Simulation summary

At the TASK level, an O vacancy with added 2 H near the interface of amorphous Al2O3 on ZnO(11-20) (in the amorphous Al2O3, 0.5 Å away from interface 1) (remark: one site in one model; shallow levels aren't counted; the passivant doesn't stay bonded at the defect) shows a lowest-energy charge state with the Fermi level at the ZnO valence band edge of 4 e and a favored charge state under n-type-limit conditions, E_F = E_C of ZnO of 2 e.